{"formula": "4H-SiC", "case": "substitutional calcium on the silicon site, 4H, Si(k) site, charge state +1, 3 unpaired electrons, free-carrier scattering neglected, defect concentration 1 × 10²⁰ cm⁻³", "xc": "r2SCAN + T-matrix and Boltzmann transport", "remark": "this method missed its lab check on dopants that give free carriers; the defect's scattering is probably a little low; leaves out scattering by the defect's spin or reorientation", "average phonon-defect relaxation rate 1/τ at 2 THz, force-constant change only [ns⁻¹]": 1.3, "average phonon-defect relaxation rate 1/τ at 3 THz, force-constant change only [ns⁻¹]": 11, "average phonon-defect relaxation rate 1/τ at 4 THz, force-constant change only [ns⁻¹]": 130, "average phonon-defect relaxation rate 1/τ at 6 THz, force-constant change only [ns⁻¹]": 170, "average phonon-defect relaxation rate 1/τ at 8 THz, force-constant change only [ns⁻¹]": 100, "average phonon-defect relaxation rate 1/τ at 12 THz, force-constant change only [ns⁻¹]": 97}
{"formula": "zinc-blende InP", "sg": "F4̄3m", "case": "substitutional arsenic on the indium site, charge +2, defect conc. 1E20 cm-3, w/o free-carrier scattering", "xc": "r2SCAN + T-matrix and Boltzmann transport", "remark": "this method missed its lab check on dopants that give free carriers; the defect's scattering is probably a little low", "average phonon-defect relaxation rate 1/τ at 0.5 THz, force-constant change only [ns⁻¹]": 0.0085, "average phonon-defect relaxation rate 1/τ at 1 THz, force-constant change only [ns⁻¹]": 0.20, "average phonon-defect relaxation rate 1/τ at 1.5 THz, force-constant change only [ns⁻¹]": 6.2, "average phonon-defect relaxation rate 1/τ at 2 THz, force-constant change only [ns⁻¹]": 53, "average phonon-defect relaxation rate 1/τ at 3 THz, force-constant change only [ns⁻¹]": 66}
{"formula": "Si-I", "case": "substitutional tungsten dopant, charge state 0, 2 unpaired spins, defect concentration 1e20 cm⁻³", "xc": "PBEsol (partly with r2SCAN force constants) + T-matrix and Boltzmann transport", "remark": "the same calculation in r2SCAN missed its lab check; leaves out scattering by the defect's spin or reorientation; from a small supercell, whose images affect the defect strongly", "average phonon-defect relaxation rate 1/τ at 1 THz, force-constant change only [ns⁻¹]": 0.20, "average phonon-defect relaxation rate 1/τ at 1.5 THz, force-constant change only [ns⁻¹]": 1.1, "average phonon-defect relaxation rate 1/τ at 2 THz, force-constant change only [ns⁻¹]": 4.4, "average phonon-defect relaxation rate 1/τ at 3 THz, force-constant change only [ns⁻¹]": 140, "average phonon-defect relaxation rate 1/τ at 4 THz, force-constant change only [ns⁻¹]": 150, "average phonon-defect relaxation rate 1/τ at 6 THz, force-constant change only [ns⁻¹]": 93}
{"formula": "zinc-blende GaAs", "sg": "F-43m", "case": "Sb on As's site, neutral, 1e20 defects/cm³", "xc": "PBEsol (partly with r2SCAN force constants) + T-matrix and Boltzmann transport", "remark": "the same calculation in r2SCAN missed its lab check", "average phonon-defect relaxation rate 1/τ at 0.5 THz, force-constant change only [ns⁻¹]": 0.0019, "average phonon-defect relaxation rate 1/τ at 1 THz, force-constant change only [ns⁻¹]": 0.045, "average phonon-defect relaxation rate 1/τ at 1.5 THz, force-constant change only [ns⁻¹]": 0.73, "average phonon-defect relaxation rate 1/τ at 2 THz, force-constant change only [ns⁻¹]": 11, "average phonon-defect relaxation rate 1/τ at 3 THz, force-constant change only [ns⁻¹]": 9.5, "average phonon-defect relaxation rate 1/τ at 4 THz, force-constant change only [ns⁻¹]": 0.43}
{"formula": "zinc-blende BAs", "case": "substitutional phosphorus on the boron site, 1 × 10²⁰ cm⁻³ defects in the +1 charge state, 1 unpaired electron each, excluding scattering by free carriers", "xc": "r2SCAN + T-matrix and Boltzmann transport", "remark": "this method missed its lab check on dopants that give free carriers; leaves out scattering by the defect's spin or reorientation; rough, as its electronic state depends on the k-points", "average phonon-defect relaxation rate 1/τ at 1.5 THz, force-constant change only [ns⁻¹]": 4.3, "average phonon-defect relaxation rate 1/τ at 2 THz, force-constant change only [ns⁻¹]": 30, "average phonon-defect relaxation rate 1/τ at 3 THz, force-constant change only [ns⁻¹]": 210, "average phonon-defect relaxation rate 1/τ at 4 THz, force-constant change only [ns⁻¹]": 78, "average phonon-defect relaxation rate 1/τ at 6 THz, force-constant change only [ns⁻¹]": 55, "average phonon-defect relaxation rate 1/τ at 8 THz, force-constant change only [ns⁻¹]": 53}
{"formula": "c-BN", "case": "interstitial phosphorus, charge +1, defect conc. 1E20 cm-3, w/o free-carrier scattering", "xc": "r2SCAN + T-matrix and Boltzmann transport", "remark": "this method missed its lab check on dopants that give free carriers; the defect's scattering is probably a little low", "average phonon-defect relaxation rate 1/τ at 3 THz, force-constant change only [ns⁻¹]": 4.5, "average phonon-defect relaxation rate 1/τ at 4 THz, force-constant change only [ns⁻¹]": 23, "average phonon-defect relaxation rate 1/τ at 6 THz, force-constant change only [ns⁻¹]": 370, "average phonon-defect relaxation rate 1/τ at 8 THz, force-constant change only [ns⁻¹]": 150, "average phonon-defect relaxation rate 1/τ at 12 THz, force-constant change only [ns⁻¹]": 110, "average phonon-defect relaxation rate 1/τ at 16 THz, force-constant change only [ns⁻¹]": 170}
{"formula": "diamond (C)", "case": "substitutional chlorine dopant, 1 × 10²⁰ cm⁻³ defects in the +2 charge state, 1 unpaired electron each, excluding scattering by free carriers", "xc": "HSE06 (partly with r2SCAN force constants) + T-matrix and Boltzmann transport", "remark": "the same calculation in r2SCAN missed its lab check on dopants that give free carriers; leaves out scattering by the defect's spin or reorientation; from a small supercell, whose images affect the defect strongly; the force constants are rough", "average phonon-defect relaxation rate 1/τ at 4 THz, force-constant change only [ns⁻¹]": 0.91, "average phonon-defect relaxation rate 1/τ at 6 THz, force-constant change only [ns⁻¹]": 6.3, "average phonon-defect relaxation rate 1/τ at 8 THz, force-constant change only [ns⁻¹]": 44, "average phonon-defect relaxation rate 1/τ at 12 THz, force-constant change only [ns⁻¹]": 180, "average phonon-defect relaxation rate 1/τ at 16 THz, force-constant change only [ns⁻¹]": 150, "average phonon-defect relaxation rate 1/τ at 24 THz, force-constant change only [ns⁻¹]": 110}
{"formula": "wurtzite GaN", "sg": "P63mc", "case": "Mn on Ga's site, neutral, 4 unpaired electrons, 1e20 defects/cm³", "xc": "HSE06 (partly with r2SCAN force constants) + T-matrix and Boltzmann transport", "remark": "the same calculation in r2SCAN missed its lab check; leaves out scattering by the defect's spin or reorientation; from a small supercell, whose images affect the defect strongly", "average phonon-defect relaxation rate 1/τ at 1 THz, force-constant change only [ns⁻¹]": 0.71, "average phonon-defect relaxation rate 1/τ at 1.5 THz, force-constant change only [ns⁻¹]": 4.3, "average phonon-defect relaxation rate 1/τ at 2 THz, force-constant change only [ns⁻¹]": 17, "average phonon-defect relaxation rate 1/τ at 3 THz, force-constant change only [ns⁻¹]": 97, "average phonon-defect relaxation rate 1/τ at 4 THz, force-constant change only [ns⁻¹]": 68, "average phonon-defect relaxation rate 1/τ at 6 THz, force-constant change only [ns⁻¹]": 35}
{"formula": "alpha-Ga₂O₃", "case": "substitutional sodium on the gallium site, charge -2, defect conc. 1E20 cm-3, w/o free-carrier scattering", "xc": "r2SCAN + T-matrix and Boltzmann transport", "remark": "this method missed its lab check on dopants that give free carriers; the defect's scattering is probably a little low", "average phonon-defect relaxation rate 1/τ at 1.5 THz, force-constant change only [ns⁻¹]": 0.72, "average phonon-defect relaxation rate 1/τ at 2 THz, force-constant change only [ns⁻¹]": 2.5, "average phonon-defect relaxation rate 1/τ at 3 THz, force-constant change only [ns⁻¹]": 21, "average phonon-defect relaxation rate 1/τ at 4 THz, force-constant change only [ns⁻¹]": 63, "average phonon-defect relaxation rate 1/τ at 6 THz, force-constant change only [ns⁻¹]": 73, "average phonon-defect relaxation rate 1/τ at 8 THz, force-constant change only [ns⁻¹]": 120}
{"formula": "zinc-blende GeSi", "sg": "F-43m", "case": "Ru on Ge's site, ordered model, neutral, 1e20 defects/cm³", "xc": "r2SCAN + T-matrix and Boltzmann transport", "remark": "this method missed its lab check; the real, disordered material conducts heat much less well", "average phonon-defect relaxation rate 1/τ at 0.5 THz, force-constant change only [ns⁻¹]": 0.0047, "average phonon-defect relaxation rate 1/τ at 1 THz, force-constant change only [ns⁻¹]": 0.069, "average phonon-defect relaxation rate 1/τ at 1.5 THz, force-constant change only [ns⁻¹]": 0.32, "average phonon-defect relaxation rate 1/τ at 2 THz, force-constant change only [ns⁻¹]": 1.1, "average phonon-defect relaxation rate 1/τ at 3 THz, force-constant change only [ns⁻¹]": 19, "average phonon-defect relaxation rate 1/τ at 4 THz, force-constant change only [ns⁻¹]": 29}
{"formula": "rhombohedral Ga1 In1 O4 Zn1", "sg": "R3m", "case": "substitutional yttrium on the indium site, ordered structure, neutral charge state, defect concentration 1×10²⁰ cm⁻³", "xc": "r2SCAN + T-matrix and Boltzmann transport", "remark": "this method missed its lab check; the real, disordered material conducts heat much less well", "average phonon-defect relaxation rate 1/τ at 0.5 THz, force-constant change only [ns⁻¹]": 0.0016, "average phonon-defect relaxation rate 1/τ at 1 THz, force-constant change only [ns⁻¹]": 0.024, "average phonon-defect relaxation rate 1/τ at 1.5 THz, force-constant change only [ns⁻¹]": 0.12, "average phonon-defect relaxation rate 1/τ at 2 THz, force-constant change only [ns⁻¹]": 2.6, "average phonon-defect relaxation rate 1/τ at 3 THz, force-constant change only [ns⁻¹]": 13, "average phonon-defect relaxation rate 1/τ at 4 THz, force-constant change only [ns⁻¹]": 13}
{"formula": "wurtzite AlN", "case": "substitutional oxygen on the nitrogen site, 1E20 defects/cm3 of charge -1, O relaxes away from the ideal site, phonon scattering by carriers not included", "xc": "PBEsol (partly with r2SCAN force constants) + T-matrix and Boltzmann transport", "remark": "the same calculation in r2SCAN missed its lab check on dopants that give free carriers; the defect's scattering is probably a little low", "average phonon-defect relaxation rate 1/τ at 2 THz, force-constant change only [ns⁻¹]": 8.4, "average phonon-defect relaxation rate 1/τ at 3 THz, force-constant change only [ns⁻¹]": 220, "average phonon-defect relaxation rate 1/τ at 4 THz, force-constant change only [ns⁻¹]": 45, "average phonon-defect relaxation rate 1/τ at 6 THz, force-constant change only [ns⁻¹]": 110, "average phonon-defect relaxation rate 1/τ at 8 THz, force-constant change only [ns⁻¹]": 110, "average phonon-defect relaxation rate 1/τ at 12 THz, force-constant change only [ns⁻¹]": 110}